Computed values

crystal & space group & system & method & remark & result \\
\hline
tetragonal LaPdAgSn$_{2}$ & P4/nmm, tetragonal & (100) facet, d$_{slab}$ = 9.1 Å & r²SCAN & - & work function 4.10 eV \\
BeCdSnPbAs4 & I-4 & - & PBEsol & - & energy of mixing from BeCdSn2As4 and BeCdPb2As4 in the I-42m structure -0.107 meV/atom \\
tetragonal Ti$_{4}$Ag$_{3}$ & I4/mmm, tetragonal & (110) facet, d$_{slab}$ = 10.2 Å & r²SCAN & - & surface energy 1.89 J/m² \\
In4Ga2Te3Se3 & Cm & sheet, 2 layers & HSE06+D3 & - & calculated smallest direct gap 1.550 eV \\
VW & Fd-3m & - & HISS & - & density of states within about 0.4 eV of the Fermi level 0.792 states/eV per atom \\
triclinic Sc$_{5}$Fe & P-1, triclinic & - & r²SCAN & - & density of states within about 0.4 eV of the Fermi level 1.040 states/eV per atom; shear modulus (Hill average) 36.28 GPa; Young's modulus (Hill average) 91.57 GPa; Poisson's ratio (Hill average) 0.262; longitudinal speed of sound in a polycrystal 5.597 km/s; transverse speed of sound in a polycrystal 3.178 km/s \\
hexagonal ZrPo & P6$_{3}$/mmc, hexagonal & - & BEEF-vdW & doubtful & mean Fermi velocity 3.334 10⁵ m/s \\
LiZn2GaSe4 & I-42m & neutral Se vacancy, 40-atom cell, from the pure elements & optB86b-vdW & doubtful: it includes the strain energy of another functional's geometry & formation energy 2.77 eV \\
tetragonal RhPt$_{3}$ & I4/mmm, tetragonal & (100) facet, d$_{slab}$ = 7.8 Å & PBEsol & - & work function 5.60 eV \\
orthorhombic ordered Cs$_{0.5}$K$_{0.5}$C & Pnma, orthorhombic & (010) facet, d$_{slab}$ = 14.6 Å & HSE06 & - & surface energy 0.25 J/m² \\
cubic Ba$_{2}$ScBiO$_{6}$ & Fm-3m, cubic & Sn dopant on a Bi site (Sn$_\text{Bi}$), site fraction 1/4 & PBEsol & - & substitution energy -0.99 eV \\
triclinic KCu$_{2}$BiCl$_{6}$ & P-1, triclinic & neutral Ar interstitial (Ar$_\text{i}$), 30-atom host supercell, chemical potentials taken from the elemental phases & r2SCAN+D4 & doubtful: it includes the strain energy of another functional's geometry & formation energy 0.48 eV \\
LaCoPdP2 & - & (110) film, about 8 Å thick ({100} on the underlying tetragonal axes), with Ru for the outermost Co & HSE06 & - & calculated band gap 0.00 eV \\
RbTlI2 & R-3m & (10-10) surface, 7.2 Å film & N12-SX & - & ionization potential 4.76 eV \\
CoPtNi2 & I-4m2 & (100) surface, 5.4 Å film & PBEsol & - & surface energy 2.63 J/m² \\
orthorhombic K$_{3}$Ag$_{5}$F$_{8}$ & Amm2, orthorhombic & - & HSE06 & - & formation energy -1.70 eV per atom \\
tetragonal LaZr$_{2}$Ga$_{2}$ & I4/mmm, tetragonal & (100) facet, d$_{slab}$ = 6.4 Å & MACE-MPA-0 (machine-learned potential) & - & surface energy 1.19 J/m² \\
tetragonal ordered Zr$_{2.5}$Ti$_{0.5}$Zn$_{2}$ & P4/mmm, tetragonal & - & r²SCAN & - & lattice constant a 3.294 Å; lattice constant c 17.34 Å; density 6.755 g/cm³; mean distance to the nearest neighbour 2.892 Å; shortest distance between two atoms 2.873 Å \\
orthorhombic CoAsS & Pca2$_{1}$, orthorhombic & (010) facet, d$_{slab}$ = 5.5 Å & LDA & - & ionization potential 4.86 eV \\
Cu3Au-type NbIr$_{3}$ & - & Rh dopant on an Ir site (Rh$_\text{Ir}$), site fraction 1/24 & r²SCAN & - & density of states within about 0.4 eV of the Fermi level 0.399 states/eV per atom \\
orthorhombic Zr$_{2}$Co$_{2}$Al & Immm, orthorhombic & - & LDA & - & density of states within about 0.2 eV of the Fermi level 0.958 states/eV per atom \\
LaScBi2O6 & R3 & P substituting for O (site 2 of 2), 1 in 24 & HSE06 & - & lattice constant a 6.143 Å; lattice constant c 15.52 Å; mean distance from the doped site to its 4 nearest neighbours 2.721 Å; change in volume per atom 4.846 % \\
PdCu4 & I4/m & - & PBEsol & - & density of states within about 0.4 eV of the Fermi level 0.334 states/eV per atom \\
tetragonal Ir$_{2}$Pt & I4/mmm, tetragonal & - & rMS-RPBEl & - & density of states within about 0.4 eV of the Fermi level 1.185 states/eV per atom \\
tetragonal CaPd$_{2}$Zn$_{2}$ & I4/mmm, tetragonal & - & PBEsol & - & volume 18.1 Å³ per atom \\
monoclinic Hf$_{3}$Zr$_{3}$Fe$_{8}$In$_{2}$ & Cm, monoclinic & - & PBEsol & - & formation energy -0.20 eV per atom \\
monoclinic TiTaO$_{4}$ & P2$_{1}$/c, monoclinic & - & r²SCAN & - & lattice constant a 5.606 Å; lattice constant b 4.715 Å; lattice constant c 5.637 Å \\
monoclinic Sc$_{2}$AlInN$_{4}$ & Pm, monoclinic & - & GAM & - & mean electron effective mass 0.36 electron masses \\
SrSnS2F & P4/nmm & (100) surface, 5.8 Å film & r²SCAN & - & surface energy 0.62 J/m² \\
orthorhombic Mg$_{3}$HfTi$_{2}$Pd$_{6}$ & Cmmm, orthorhombic & - & HSE06 & - & formation energy -0.76 eV per atom \\
tetragonal Ni$_{3}$Ge & I4/mmm, tetragonal & (100) facet, d$_{slab}$ = 9.0 Å & SCAN+rVV10 & - & work function 4.90 eV \\
monoclinic Pt$_{3}$Si & C2/m, monoclinic & Fe dopant on a Pt site (Fe$_\text{Pt}$) (site 1 of 3), with 4.17% iron & PBEsol & - & density of states within about 0.4 eV of the Fermi level 0.394 states/eV per atom; spin polarisation near the Fermi level -17.50 %; net spin moment of the cell 2.299 μB; largest spin moment on one atom 2.245 μB \\